Computed values

At the r2SCAN+SOC level, a substitutional hafnium impurity at the strontium site (HfSr) in BaSr$_{2}$Pd (Cmcm, No. 63) (1 out of 12) shows an average DOS within approximately ±0.4 eV of the Fermi level of 0.864 states/eV per atom.
According to BEEF-vdW, NiAl3 (Pnma) has an average DOS within approximately ±0.4 eV of the Fermi level of 0.288 states/eV per atom.
According to r2SCAN+SOC, YSi (P21/m) has an average DOS within approximately ±0.4 eV of the Fermi level of 0.492 states/eV per atom.
According to HSE06, a neutral boron monovacancy (VB) in Nb$_{5}$B$_{2}$As (Fmmm, No. 69) (32 atoms per supercell) has an average DOS within approximately ±0.4 eV of the Fermi level of 0.295 states/eV per atom.
At the r2SCAN+rVV10 level, a substitutional silver impurity at the platinum site (AgPt) (next to 2 Co, 4 Fe, 2 Ni and 4 Pt) in Fe$_{4}$Co$_{2}$Pt$_{5}$Ni$_{5}$ (Amm2, No. 38) (1 out of 10) shows an average DOS within approximately ±0.4 eV of the Fermi level of 0.561 states/eV per atom, a spin polarisation near the Fermi level of -44.73 %, a total magnetization of the cell of 43.54 μ_B and a maximum spin magnetic moment on a single atom of 3.337 μ_B.
According to PBEsol, Hf substituting for Nb in NbRu2Ni (P4/mmm) (1 in 8) has an average DOS within approximately ±0.4 eV of the Fermi level of 0.856 states/eV per atom.
According to rev-vdW-DF2, Y$_{3}$Co$_{2}$Al$_{9}$ (Immm, No. 71) has an average DOS within approximately ±0.4 eV of the Fermi level of 0.433 states/eV per atom.
At the optB88-vdW level, a neutral lanthanum-on-gold antisite (LaAu) (next to 3 Au) in La$_{2}$Au$_{3}$Cu (Pmm2, No. 25) (24 atoms per supercell) shows an average DOS within approximately ±0.4 eV of the Fermi level of 0.758 states/eV per atom.